First-principles data

* tetragonal SrAuZnSi$_2$ (No. 119): HSE06 C$_{33}$ 166.6 GPa, C$_{44}$ 64.49 GPa, Poisson's ratio (Voigt–Reuss–Hill average) 0.227, longitudinal wave speed c$_L$ in a polycrystal 4.712 km s⁻¹, transverse acoustic velocity v$_T$ in polycrystalline form 2.799 km s⁻¹, Debye temperature from elastic wave velocities 343.6 K
* trigonal Al$_3$PNSb (No. 156): HSE06 lowest q = 0 optical phonon frequency ν$_{opt}$ (minus sign if imaginary) 32.61 1/cm